According to r2SCAN+rVV10, La-substituted wurtzite Zn₀.₆₇Mg₀.₃₃O (cation-site fraction 12.5%) with compensating cation vacancies (cation-site fraction 6.25%) (zero pressure, one Zn₂₃Mg₁₆La₆O₄₈ SQS) has a CN_eff(Zn) of 4.0, a mean bond length at Zn sites of 1.974 Å, a CN_eff(Mg) of 4.2, a mean bond length at Mg sites of 1.992 Å, a CN_eff(La) of 4.6 and a mean bond length at La sites of 2.350 Å.

At the r2SCAN+rVV10 level, polar orthorhombic (Pca21) ZrO2 with Zn on 3.12% of the cation sites and compensating vacancies on 1.56% of the O sites ((111) film at +2% biaxial strain, one quasi-random Zr31ZnO63 cell) shows a CN_eff(Zn) of 5.0, a mean bond length at Zn sites of 2.098 Å, a CN_eff(Zr) of 6.5, a mean bond length at Zr sites of 2.149 Å, a CN_eff(O) of 3.3 and a mean bond length at O sites of 2.149 Å.

According to r2SCAN+rVV10, ZnO (wurtzite), Ca content 4.17% of cation sites (zero pressure, one Zn₄₆Ca₂O₄₈ SQS) has a CN_eff(Zn) of 4.0, a mean bond length at Zn sites of 1.969 Å, a CN_eff(Ca) of 4.0, a mean bond length at Ca sites of 2.191 Å, a CN_eff(O) of 3.9 and a mean bond length at O sites of 1.973 Å.

According to r2SCAN+rVV10, layered hexagonal (held flat) ZnO with uncompensated vacancies on 6.25% of the O sites (Zn₄₈O₄₅ supercell, zero stress) has a CN_eff(Zn) of 4.1, a mean bond length at Zn sites of 2.021 Å, a CN_eff(O) of 4.3 and a mean bond length at O sites of 2.017 Å.

According to r2SCAN+rVV10, h-BN-like ZnO with 25% Mg substitution on the cation sublattice, layers constrained to be planar (zero pressure, one Zn₃₆Mg₁₂O₄₈ SQS) has a CN_eff(Zn) of 4.6, a mean bond length at Zn sites of 2.033 Å, a CN_eff(Mg) of 4.8, a mean bond length at Mg sites of 2.028 Å, a CN_eff(O) of 4.6 and a mean bond length at O sites of 2.032 Å.

At the r2SCAN+rVV10 level, h-BN-like ZnO with 4.17% Be substitution on the cation sublattice, layers constrained to be planar (zero pressure, one Zn₄₆Be₂O₄₈ SQS) shows a CN_eff(Zn) of 4.3, a mean bond length at Zn sites of 2.014 Å, a CN_eff(Be) of 3.0, a mean bond length at Be sites of 1.645 Å, a CN_eff(O) of 4.0 and a mean bond length at O sites of 1.978 Å.

At the r2SCAN+rVV10 level, Ga-substituted wurtzite ZnO (cation-site fraction 4.17%) with compensating cation vacancies (cation-site fraction 2.08%) (zero pressure, one Zn₄₅Ga₂O₄₈ SQS) shows a CN_eff(Zn) of 4.0, a mean bond length at Zn sites of 1.965 Å, a CN_eff(Ga) of 4.0, a mean bond length at Ga sites of 1.858 Å, a CN_eff(O) of 3.9 and a mean bond length at O sites of 1.959 Å.

According to r2SCAN+rVV10, wurtzite ZnO with Ca on 8.33% of the cation sites ((0001) film at +2% biaxial strain, one quasi-random Zn44Ca4O48 cell) has a CN_eff(Zn) of 4.0, a mean bond length at Zn sites of 1.984 Å, a CN_eff(Ca) of 4.2, a mean bond length at Ca sites of 2.225 Å, a CN_eff(O) of 3.9 and a mean bond length at O sites of 1.993 Å.

According to r2SCAN+rVV10, wz-ZnO:Li,B with 8.33% Li and 8.33% B as percentages of all cation sites (zero pressure, one Zn₄₀Li₄B₄O₄₈ SQS) has a CN_eff(Zn) of 3.8, a mean bond length at Zn sites of 1.957 Å, a CN_eff(Li) of 3.9, a mean bond length at Li sites of 1.939 Å, a CN_eff(B) of 3.2 and a mean bond length at B sites of 1.420 Å.

At the r2SCAN+rVV10 level, wurtzite-phase Zn₀.₆₇Mg₀.₃₃O in which selenium occupies 2.08% of the anion positions (zero pressure, one Zn₃₂Mg₁₆O₄₇Se SQS) shows a CN_eff(Zn) of 3.9, a mean bond length at Zn sites of 1.976 Å, a CN_eff(Mg) of 4.0, a mean bond length at Mg sites of 1.966 Å, a CN_eff(O) of 4.0 and a mean bond length at O sites of 1.971 Å.

According to r2SCAN+rVV10, ZnO (wurtzite), Mg content 16.7% of cation sites ((0001) film, biaxial strain ε = +2%, one quasi-random cation arrangement in a Zn₄₀Mg₈O₄₈ cell) has a CN_eff(Zn) of 4.0, a mean bond length at Zn sites of 1.982 Å, a CN_eff(Mg) of 4.0, a mean bond length at Mg sites of 1.975 Å, a CN_eff(O) of 4.0 and a mean bond length at O sites of 1.981 Å.

At the r2SCAN+rVV10 level, wz-ZnO:Li,Al with 25% Li and 25% Al as percentages of all cation sites (zero pressure, one Zn₂₄Li₁₂Al₁₂O₄₈ SQS) shows a CN_eff(Zn) of 3.8, a mean bond length at Zn sites of 1.953 Å, a CN_eff(Li) of 3.8, a mean bond length at Li sites of 1.940 Å, a CN_eff(Al) of 3.8 and a mean bond length at Al sites of 1.774 Å.

At the r2SCAN+rVV10 level, Zn₀.₆₇Mg₀.₃₃O (wurtzite), Ca content 4.17% of cation sites (zero pressure, one Zn₃₀Mg₁₆Ca₂O₄₈ SQS) shows a CN_eff(Zn) of 4.0, a mean bond length at Zn sites of 1.974 Å, a CN_eff(Mg) of 4.0, a mean bond length at Mg sites of 1.964 Å, a CN_eff(Ca) of 4.0 and a mean bond length at Ca sites of 2.188 Å.

According to r2SCAN+rVV10, rs-ZnO with 33.3 cation% Ca (zero pressure, one Zn₃₂Ca₁₆O₄₈ SQS) has a CN_eff(Zn) of 5.6, a mean bond length at Zn sites of 2.151 Å, a CN_eff(Ca) of 5.8, a mean bond length at Ca sites of 2.294 Å, a CN_eff(O) of 5.5 and a mean bond length at O sites of 2.191 Å.

According to r2SCAN+rVV10, ZnO (wurtzite), Mg content 4.17% of cation sites (zero pressure, one Zn₄₆Mg₂O₄₈ SQS) has a CN_eff(Zn) of 4.0, a mean bond length at Zn sites of 1.967 Å, a CN_eff(Mg) of 4.0, a mean bond length at Mg sites of 1.957 Å, a CN_eff(O) of 4.0 and a mean bond length at O sites of 1.967 Å.

At the r2SCAN+rVV10 level, cubic rocksalt (B1) ZnO with lithium and gallium substituting 4.17% and 4.17% of the cations, respectively (zero pressure, one Zn₄₄Li₂Ga₂O₄₈ SQS) shows a CN_eff(Zn) of 5.9, a mean bond length at Zn sites of 2.122 Å, a CN_eff(Ga) of 6.0, a mean bond length at Ga sites of 2.011 Å, a CN_eff(Li) of 5.9 and a mean bond length at Li sites of 2.170 Å.

At the r2SCAN+rVV10 level, ZnO (wurtzite), Cd content 25% of cation sites ((0001) film, biaxial strain ε = +1%, one quasi-random cation arrangement in a Zn₃₆Cd₁₂O₄₈ cell) shows a CN_eff(Zn) of 4.0, a mean bond length at Zn sites of 1.979 Å, a CN_eff(Cd) of 4.0, a mean bond length at Cd sites of 2.184 Å, a CN_eff(O) of 3.8 and a mean bond length at O sites of 2.010 Å.

According to r2SCAN+rVV10, monoclinic (P21/c) ZrO2 with Zn on 9.38% of the cation sites and compensating vacancies on 4.69% of the O sites (stress-free, one quasi-random Zr29Zn3O61 cell) has a CN_eff(Zn) of 5.3, a mean bond length at Zn sites of 2.100 Å, a CN_eff(Zr) of 6.5, a mean bond length at Zr sites of 2.131 Å, a CN_eff(O) of 3.4 and a mean bond length at O sites of 2.130 Å.

According to r2SCAN+rVV10, wz-ZnO:Li,In with 25% Li and 25% In as percentages of all cation sites (zero pressure, one Zn₂₄Li₁₂In₁₂O₄₈ SQS) has a CN_eff(Zn) of 3.9, a mean bond length at Zn sites of 1.964 Å, a CN_eff(Li) of 3.6, a mean bond length at Li sites of 1.949 Å, a CN_eff(In) of 4.2 and a mean bond length at In sites of 2.089 Å.

According to r2SCAN+rVV10, ZnO (wurtzite), Be content 25% of cation sites ((0001) film, biaxial strain ε = 0%, one quasi-random cation arrangement in a Zn₃₆Be₁₂O₄₈ cell) has a CN_eff(Zn) of 4.0, a mean bond length at Zn sites of 1.958 Å, a CN_eff(Be) of 3.9, a mean bond length at Be sites of 1.686 Å, a CN_eff(O) of 3.4 and a mean bond length at O sites of 1.843 Å.

According to r2SCAN+rVV10, wurtzite ZnO with Sc on 4.17% of the cation sites and compensating vacancies on 2.08% of the cation sites (stress-free, one quasi-random Zn45Sc2O48 cell) has a CN_eff(Zn) of 4.0, a mean bond length at Zn sites of 1.967 Å, a CN_eff(Sc) of 3.9, a mean bond length at Sc sites of 1.996 Å, a CN_eff(O) of 3.9 and a mean bond length at O sites of 1.968 Å.

According to r2SCAN+rVV10, rs-ZnO with 41.7 cation% Mg (zero pressure, one Zn₂₈Mg₂₀O₄₈ SQS) has a CN_eff(Zn) of 6.0, a mean bond length at Zn sites of 2.124 Å, a CN_eff(Mg) of 6.0, a mean bond length at Mg sites of 2.103 Å, a CN_eff(O) of 6.0 and a mean bond length at O sites of 2.115 Å.

According to r2SCAN+rVV10, polar orthorhombic (Pca21) Hf₀.₅Zr₀.₅O₂ with Zn on 3.12% of the cation sites and compensating vacancies on 1.56% of the O sites ((001) film, biaxial strain ε = -2%, one quasi-random cation arrangement in a Zr₁₆Hf₁₅ZnO₆₃ cell) has a CN_eff(Zn) of 5.1, a mean bond length at Zn sites of 2.085 Å, a CN_eff(Hf) of 6.7, a mean bond length at Hf sites of 2.112 Å, a CN_eff(Zr) of 6.7 and a mean bond length at Zr sites of 2.128 Å.

At the r2SCAN+rVV10 level, ZnO (wurtzite), Be content 50% of cation sites (zero pressure, one Zn₂₄Be₂₄O₄₈ SQS) shows a CN_eff(Zn) of 4.0, a mean bond length at Zn sites of 1.941 Å, a CN_eff(Be) of 3.9, a mean bond length at Be sites of 1.680 Å, a CN_eff(O) of 3.3 and a mean bond length at O sites of 1.756 Å.